Task: estimate the r²SCAN result for an O atom (bonded to 4 Zn at 1.92 to 1.99 Å) in amorphous In-Zn oxide (In:Zn = 2:1) (defect-free, quenched sample 3) (remark: such values missed their lab check; a learned potential made the glass; the sign means little, as η is near 1).
Answer: ¹⁷O quadrupolar coupling constant C_Q -1.07 MHz and electric field gradient asymmetry parameter 0.95

Task: estimate the HSE06 on r2SCAN geometries result for an O atom (bonded to 4 In at 2.15 to 2.22 Å) in amorphous In-Zn oxide (In:Zn = 5:1) (defect-free, quenched sample 5) (remark: such values missed their lab check; a learned potential made the glass).
Answer: ¹⁷O quadrupolar coupling constant C_Q -2.89 MHz

Task: estimate the LAK on r2SCAN geometries result for an O atom (bonded to 3 In; 3.31 Å from the defect) at an O vacancy (charge +2; the missing O was bonded to 3 In; nearest metals In at 2.3 Å, In at 2.4 Å, In at 3.3 Å, In at 3.4 Å and In at 4.0 Å) in non-crystalline In₂O₃ (remark: such values missed their lab check; a learned potential made the glass; includes a lasting rearrangement of the glass).
Answer: ¹⁷O quadrupolar coupling constant C_Q 3.56 MHz

Task: estimate the r²SCAN result for an O atom (bonded to 3 Ga; 3.33 Å from the defect) at interstitial H (charge -1; as H on metal; nearest metals Ga at 1.6 Å, Ga at 1.8 Å, Zn at 2.8 Å, Ga at 3.1 Å and In at 3.2 Å) in amorphous In-Ga-Zn oxide (In:Ga:Zn = 1:4:1) (remark: such values missed their lab check; a learned potential made the glass; usually not the lowest form at this charge).
Answer: ¹⁷O quadrupolar coupling constant C_Q 5.17 MHz and electric field gradient asymmetry parameter 0.22

Task: estimate the r²SCAN result for an O atom (bonded to 2 In and 2 Zn; 3.38 Å from the defect) at interstitial H (charge -1; as a hydroxyl; nearest metals Zn at 2.3 Å, Zn at 2.4 Å, In at 2.8 Å, Zn at 3.0 Å and In at 3.0 Å) in amorphous In-Zn oxide (In:Zn = 1:2) (remark: such values missed their lab check; a learned potential made the glass; it may ionize in a larger cell; metals trap two of the electrons, and in HSE06 such forms are almost never as stable as charge +1).
Answer: ¹⁷O quadrupolar coupling constant C_Q -0.68 MHz and electric field gradient asymmetry parameter 0.68

Task: estimate the LAK on r2SCAN geometries result for an O atom (bonded to 1 In and 2 Ga; 3.27 Å from the defect) at an O vacancy holding one H (charge -1; as H on metal; the missing O was bonded to 4 In; nearest metals In at 1.9 Å, In at 2.1 Å, In at 2.4 Å, In at 2.9 Å and Ga at 3.5 Å) in amorphous multicomponent oxide with In, Ga and Zn cations in a mole ratio of 3:2:1 (remark: such values missed their lab check; a learned potential made the glass; it may ionize in a larger cell; metals trap two of the electrons, and in HSE06 such forms are almost never as stable as charge +1).
Answer: ¹⁷O quadrupolar coupling constant C_Q 3.52 MHz

Task: estimate the LAK on r2SCAN geometries result for an O atom (neighbours Ga at 1.84 Å (which has 4 O), Zn at 1.93 Å (4 O), Zn at 2.03 Å (5 O), Zn at 2.04 Å (4 O); 3.05 Å from the defect) at interstitial H (charge -1; as H on metal; nearest metals Zn at 1.7 Å, Zn at 1.8 Å, Zn at 2.9 Å, Zn at 3.0 Å and Ga at 3.1 Å) in amorphous oxide of Ga and Zn in the atomic ratio 1:5 (remark: such values missed their lab check; a learned potential made the glass; usually not the lowest form at this charge).
Answer: ¹⁷O quadrupolar coupling constant C_Q 2.69 MHz and electric field gradient asymmetry parameter 0.73

Q: What does r²SCAN give for an O atom (bonded to 2 Ga and 1 Zn at 1.85 to 1.99 Å) in amorphous oxide of Ga and Zn in the atomic ratio 2:1 (non-defective cell, melt-quench realization 5) (remark: such values missed their lab check; a learned potential made the glass)?
A: The ¹⁷O quadrupolar coupling constant C_Q is 5.79 MHz and the electric field gradient asymmetry parameter is 0.28.

Q: What does LAK on r2SCAN geometries give for an O atom (bonded to 2 In and 2 Zn; 3.27 Å from the defect) at an O vacancy with one H 4.1 Å away (charge -1; as H on metal; the missing O was bonded to 1 In and 3 Zn; the metals nearest to the vacant site are In at 1.4 Å, Zn at 1.8 Å, Zn at 2.1 Å, Zn at 2.7 Å and Zn at 3.3 Å) in amorphous In-Zn oxide (In:Zn = 1:3) (remark: such values missed their lab check; a learned potential made the glass; it may ionize in a larger cell; metals trap two of the electrons, and in HSE06 such forms are almost never as stable as charge +1)?
A: The ¹⁷O quadrupolar coupling constant C_Q is 2.59 MHz.

Q: What does LAK on r2SCAN geometries give for an O atom (of a hydroxyl; neighbours Zn at 2.02 Å (which has 4 O), In at 2.21 Å (6 O), In at 2.42 Å (5 O); H at 0.986 Å; 0.99 Å from the defect) at interstitial H (charge -1; as a hydroxyl; nearest metals Zn at 2.5 Å, Zn at 2.5 Å, Zn at 2.6 Å, Zn at 2.7 Å and In at 2.9 Å) in amorphous oxide of In and Zn in the atomic ratio 1:5 (remark: such values missed their lab check; a learned potential made the glass; it may ionize in a larger cell; metals trap two of the electrons, and in HSE06 such forms are almost never as stable as charge +1; includes a lasting rearrangement of the glass)?
A: The ¹⁷O quadrupolar coupling constant C_Q is -5.33 MHz and the electric field gradient asymmetry parameter is 0.48.

Q: What does LAK on r2SCAN geometries give for an O atom (bonded to 1 In, 2 Ga and 1 Zn; 3.28 Å from the defect) at an O vacancy (charge +2; the missing O was bonded to 2 In and 1 Ga; nearest metals In at 2.3 Å, In at 2.3 Å, Ga at 3.2 Å, Ga at 3.3 Å and Ga at 3.3 Å) in amorphous multicomponent oxide with In, Ga and Zn cations in a mole ratio of 1:1:2 (remark: such values missed their lab check; a learned potential made the glass; includes a lasting rearrangement of the glass)?
A: The ¹⁷O quadrupolar coupling constant C_Q is 3.88 MHz.

Task: estimate the r²SCAN result for an O atom (neighbours Ga at 1.78 Å (which has 4 O), Zn at 1.98 Å (4 O), In at 2.08 Å (6 O); 3.25 Å from the defect) at an O vacancy with one H 3.4 Å away (charge -1; as H on metal; the missing O was bonded to 2 Ga and 2 Zn; the metals nearest to the vacant site are Zn at 1.3 Å, Zn at 1.6 Å, Ga at 2.3 Å, In at 2.8 Å and Ga at 3.2 Å) in InGaZnO₄ (amorphous, quench rate = 3 K/ps) (remark: such values missed their lab check; a learned potential made the glass; it may ionize in a larger cell; metals trap two of the electrons, and in HSE06 such forms are almost never as stable as charge +1).
Answer: ¹⁷O quadrupolar coupling constant C_Q 4.76 MHz and electric field gradient asymmetry parameter 0.50

Q: What does HSE06 on r2SCAN geometries give for an O atom (bonded to 2 In and 2 Zn; 3.14 Å from the defect) at an O vacancy holding two H (charge 0; as two H on metals; the missing O was bonded to 3 In; nearest metals In at 1.9 Å, In at 2.3 Å, In at 2.4 Å, Zn at 3.2 Å and Zn at 3.3 Å) in amorphous In-Zn oxide (In:Zn = 1:1) (remark: such values missed their lab check; a learned potential made the glass; includes a lasting rearrangement of the glass)?
A: The ¹⁷O quadrupolar coupling constant C_Q is 1.63 MHz.

Q: What does HSE06 on r2SCAN geometries give for an O atom (bonded to 1 In and 2 Ga; 3.28 Å from the defect) at an O vacancy holding two H (charge +2; as one H on metal and a hydroxyl; the missing O was bonded to 1 In and 2 Ga; nearest metals Ga at 1.9 Å, In at 1.9 Å, Ga at 3.1 Å, Ga at 3.2 Å and Ga at 3.6 Å) in amorphous multicomponent oxide with In, Ga and Zn cations in a mole ratio of 2:3:1 (remark: such values missed their lab check; a learned potential made the glass; includes a lasting rearrangement of the glass; the sign means little, as η is near 1)?
A: The ¹⁷O quadrupolar coupling constant C_Q is -2.96 MHz.

Task: estimate the r²SCAN result for an O atom (bonded to 1 In and 2 Ga; 2.66 Å from the defect) at an O vacancy (charge 0; the missing O was bonded to 3 Ga; nearest metals Ga at 1.5 Å, Ga at 1.7 Å, Ga at 1.9 Å, Ga at 3.6 Å and Ga at 3.6 Å) in amorphous oxide of In and Ga in the atomic ratio 1:5 (remark: such values missed their lab check; a learned potential made the glass).
Answer: ¹⁷O quadrupolar coupling constant C_Q -5.95 MHz and electric field gradient asymmetry parameter 0.53

Q: What does r²SCAN give for an O atom (bonded to 2 Ga and 1 Zn at 1.87 to 1.95 Å) in amorphous Ga-Zn oxide (Ga:Zn = 1:1) (defect-free, quenched sample 8) (remark: such values missed their lab check; a learned potential made the glass)?
A: The ¹⁷O quadrupolar coupling constant C_Q is 5.69 MHz and the electric field gradient asymmetry parameter is 0.59.

Q: What does HSE06 on r2SCAN geometries give for an O atom (bonded to 3 Ga; 3.18 Å from the defect) at an O vacancy (charge 0; the missing O was bonded to 3 Ga; nearest metals Ga at 1.5 Å, Ga at 1.6 Å, Ga at 2.1 Å, Ga at 3.2 Å and Ga at 3.4 Å) in non-crystalline Ga₂O₃ (remark: such values missed their lab check; a learned potential made the glass)?
A: The ¹⁷O quadrupolar coupling constant C_Q is 6.95 MHz.

Task: estimate the HSE06 on r2SCAN geometries result for an O atom (bonded to 1 In, 2 Ga and 1 Zn; 3.35 Å from the defect) at an O vacancy (charge +2; the missing O was bonded to 1 In, 1 Ga and 1 Zn; nearest metals In at 2.1 Å, Ga at 2.1 Å, Zn at 2.4 Å, In at 3.2 Å and Ga at 3.3 Å) in amorphous multicomponent oxide with In, Ga and Zn cations in a mole ratio of 3:1:1 (remark: such values missed their lab check; a learned potential made the glass; the sign means little, as η is near 1).
Answer: ¹⁷O quadrupolar coupling constant C_Q 1.97 MHz

Task: estimate the r²SCAN result for an O atom (bonded to 3 In and 1 Ga; 3.35 Å from the defect) at an O vacancy (charge 0; the missing O was bonded to 3 In; nearest metals In at 1.6 Å, In at 1.9 Å, In at 2.3 Å, In at 3.3 Å and In at 3.5 Å) in amorphous oxide of In and Ga in the atomic ratio 2:1 (remark: such values missed their lab check; a learned potential made the glass).
Answer: ¹⁷O quadrupolar coupling constant C_Q -4.06 MHz and electric field gradient asymmetry parameter 0.26

Task: estimate the LAK on r2SCAN geometries result for an O atom (bonded to 3 In and 1 Zn; 3.34 Å from the defect) at interstitial H (charge +1; as a hydroxyl; nearest metals In at 2.4 Å, In at 2.6 Å, In at 2.7 Å, Ga at 2.8 Å and Ga at 2.8 Å) in amorphous multicomponent oxide with In, Ga and Zn cations in a mole ratio of 4:1:1 (remark: such values missed their lab check; a learned potential made the glass; includes a lasting rearrangement of the glass).
Answer: ¹⁷O quadrupolar coupling constant C_Q 1.23 MHz

Task: estimate the LAK on r2SCAN geometries result for an O atom (bonded to 2 In and 1 Ga; 3.09 Å from the defect) at an O vacancy holding one H (charge -1; as H on metal; the missing O was bonded to 3 In and 1 Ga; nearest metals In at 1.8 Å, Ga at 1.9 Å, In at 2.4 Å, In at 2.8 Å and In at 3.4 Å) in amorphous In-Ga-Zn oxide (In:Ga:Zn = 10:1:1) (remark: such values missed their lab check; a learned potential made the glass; it may ionize in a larger cell; metals trap two of the electrons, and in HSE06 such forms are almost never as stable as charge +1).
Answer: ¹⁷O quadrupolar coupling constant C_Q 3.04 MHz

Task: estimate the r²SCAN result for an O atom (bonded to 4 Zn at 1.93 to 2.07 Å) in amorphous multicomponent oxide with In, Ga and Zn cations in a mole ratio of 1:3:6 (non-defective cell, melt-quench realization 8) (remark: such values missed their lab check; a learned potential made the glass).
Answer: ¹⁷O quadrupolar coupling constant C_Q 1.01 MHz and electric field gradient asymmetry parameter 0.56

Task: estimate the HSE06 on r2SCAN geometries result for an O atom (bonded to 1 In and 2 Ga at 1.86 to 2.15 Å) (the higher in coupling of 2 such) in amorphous oxide of In and Ga in the atomic ratio 1:1 (non-defective cell, melt-quench realization 6) (remark: such values missed their lab check; a learned potential made the glass).
Answer: ¹⁷O quadrupolar coupling constant C_Q 5.51 MHz

Task: estimate the r²SCAN result for an O atom (bonded to 2 Ga and 1 Zn; 3.12 Å from the defect) at an O vacancy (charge 0; the missing O was bonded to 1 Ga and 2 Zn; nearest metals Ga at 1.5 Å, Zn at 1.6 Å, Zn at 2.5 Å, Ga at 3.2 Å and Ga at 3.5 Å) in amorphous oxide of Ga and Zn in the atomic ratio 5:1 (remark: such values missed their lab check; a learned potential made the glass).
Answer: ¹⁷O quadrupolar coupling constant C_Q 4.36 MHz and electric field gradient asymmetry parameter 0.32